DFT results

RbAgGa2Cl8 (No. 147) | r2SCAN+rVV10 | Vzz(Rb) 0.37 ×10²¹ V/m² | Rb quadrupolar asymmetry parameter ηQ 0.00 | abs(CQ) for Rb 1.18 MHz | highest-frequency Rb NQR line 0.590 MHz | Vzz(Ag) -1.30 ×10²¹ V/m² | Ag quadrupolar asymmetry parameter ηQ 0.00
YAgTe2 (No. 166) | r2SCAN+rVV10 | electron DOS effective mass 0.63 m₀ | Nc at 300 K 1.3e+19 cm⁻³ | energy difference between the first and second conduction bands 0.96 eV | hole eff. mass 0.46 m₀ | valence-band density-of-states effective mass 0.73 m₀ | effective density of states at the valence band edge at 300 K 1.6e+19 cm⁻³
Pd6CuGa2 (No. 136) | DFT-r2SCAN | Fermi-level density of states 0.40 per eV per atom
LaPd2Ga5 (Immm) | DFT-r2SCAN | average Bader volume of La 22.9 Å3 | average Bader volume of Pd 20.6 Å3 | average Bader volume of Ga 16.7 Å3
Na4Sc3PaTe8 (R-3m) | r2SCAN+rVV10 | size of the spin moment per protactinium atom with spin-orbit interaction included 1.09 Bohr magnetons | total ms (with SOC) 0.08 μB per formula unit
RbK3Te2 (No. 115) | r2SCAN+rVV10 shifted to the HSE06 gap | refractive index extrapolated to infinite wavelength 1.87 | electronic contribution to the dielectric constant 3.50 | n(589 nm) 1.99 | static electronic birefringence 0.001 | optical birefringence at 589 nm 0.001 | νd 9.1
MgCd3Se4 (P-43m) | r2SCAN+rVV10 | mean Bader charge on magnesium atoms 1.65 e | mean Bader charge on cadmium atoms 0.81 e | mean Bader charge on selenium atoms -1.02 e
YMgCuIn (F-43m) | DFT-r2SCAN | 450 nm reflectance 54 % | 550 nm reflectance 45 % | 633 nm reflectance 42 % | 650 nm reflectance 42 %